| Compound | Space group | System | Theory | Remark | Defect formation energy [eV] |
|---|---|---|---|---|---|
| Pb4Sn3S5Se2 | Cm | neutral Pb-on-Sn antisite (site 3 of 3), 42-atom cell, from the pure elements | r²SCAN-L | doubtful: it includes the strain energy of another functional's geometry | -0.55 |
| TiMnAl2 | P4/mmm | neutral Ti vacancy, 32-atom cell, from the pure elements | MACE-MPA-0 (machine-learned potential) | - | 1.99 |
| AlGa5In2P8 | P3m1 | neutral antisite indium on the gallium sublattice (In_Ga) (site 3 of 5), 48-atom cell, μi = μi(pure element) | PBEsol | - | 0.41 |
| C2Mo2NbTa | P3m1 | neutral carbon vacancy (V_C) (next to 3 Mo and 3 Nb), 24-atom cell, μi = μi(pure element) | PBEsol | - | 2.46 |
| BPtRh2Sc | P4/mmm | neutral antisite platinum on the rhodium sublattice (Pt_Rh), 30-atom cell, μi = μi(pure element) | PBEsol | - | 0.43 |
| ordered CdSe0.4Te0.6 | Imm2 | neutral antisite tellurium on the selenium sublattice (Te_Se), 30-atom cell, μi = μi(pure element) | PET-OMat-S (machine-learned potential) | - | 0.33 |
| SrPd2InSi | P4/nmm | neutral Pd interstitial, 30-atom cell, from the pure elements | HSE06 | doubtful: it includes the strain energy of another functional's geometry | 0.51 |
| Bi2Sb2Se3Te3 | C2/m | neutral antisite bismuth on the selenium sublattice (Bi_Se) (6-fold site), 30-atom cell, μi = μi(pure element) | HSE06+D3(BJ) | doubtful: it includes the strain energy of another functional's geometry | 1.70 |
| ordered Ga0.8Al0.2Sb | Cm | neutral antimony vacancy (V_Sb) (site 3 of 5), 30-atom cell, μi = μi(pure element) | LDA | doubtful: it includes the strain energy of another functional's geometry | 3.12 |
| CrSe8Sn4 | R-3m | neutral boron interstitial defect (B_i), 26-atom cell, μi = μi(pure element) | LDA | doubtful: it includes the strain energy of another functional's geometry | 1.12 |
| ordered W0.25Mo0.75Ru3 | P-6m2 | neutral ruthenium vacancy (V_Ru) (next to 3 Mo, 8 Ru and 1 W), 48-atom cell, μi = μi(pure element) | HSE06 | doubtful: it includes the strain energy of another functional's geometry | 3.06 |
| MgPt2 | I4_1/amd | neutral antisite magnesium on the platinum sublattice (Mg_Pt) (next to 4 Mg and 8 Pt), 24-atom cell, Mg-rich growth conditions | PBEsol | - | -1.53 |
| Ca2Au3Ga4Al | P-4m2 | neutral Ca vacancy, 30-atom cell, from the pure elements | PBEsol | - | 3.33 |
| Cs5HF4 | I4/m | neutral Cs vacancy (next to 4 F and 2 H), 30-atom cell, from the pure elements | PBEsol | - | 2.87 |
| GeIO6Rb | P312 | neutral germanium self-interstitial (Ge_i), 27-atom cell, μi = μi(pure element) | PBEsol+D3(BJ) | doubtful: it includes the strain energy of another functional's geometry | 0.28 |
| Pd5Si | Cmcm | neutral Pd vacancy (next to 11 Pd and 1 Si), 36-atom cell, Si-rich | vdW-DF-cx | doubtful: it includes the strain energy of another functional's geometry | 0.92 |
| AuCa5Pd4 | P4/mmm | neutral antisite calcium on the palladium sublattice (Ca_Pd) (next to 8 Ca and 6 Pd), 40-atom cell, μi = μi(pure element) | BEEF-vdW | doubtful: it includes the strain energy of another functional's geometry | 2.66 |
| AlN7Sc6 | R-3 | neutral scandium vacancy (V_Sc), 28-atom cell, μi = μi(pure element) | HSE06 | doubtful: it includes the strain energy of another functional's geometry | 11.42 |
| C7NbZr6 | R-3m | neutral carbon vacancy (V_C) (site 4 of 4), 42-atom cell, μi = μi(pure element) | PBEsol | - | 0.91 |
| C2N3Ti8 | C2/m | neutral titanium vacancy (V_Ti) (next to 1 C and 3 N), 26-atom cell, μi = μi(pure element) | vdW-DF2 | doubtful: it includes the strain energy of another functional's geometry | 3.06 |
| BiIn3Te4 | I4/mmm | neutral antisite bismuth on the tellurium sublattice (Bi_Te) (next to 1 Bi and 5 In), 32-atom cell, μi = μi(pure element) | HSE06 | doubtful: it includes the strain energy of another functional's geometry | 0.60 |
| Ca2Ga3Ir4Sn | P-4m2 | neutral gallium vacancy (V_Ga) (5-fold site), 30-atom cell, μi = μi(pure element) | HSE06 | doubtful: it includes the strain energy of another functional's geometry | 3.58 |
| Nb2MoAl3N6 | P3m1 | neutral H interstitial, 48-atom cell, from the pure elements | MACE-MPA-0 (machine-learned potential) | - | -0.17 |
| In6P2As3Sb | P3m1 | neutral In vacancy (site 4 of 6), 36-atom cell, from the pure elements | r²SCAN+SOC | doubtful: it includes the strain energy of another functional's geometry | 0.22 |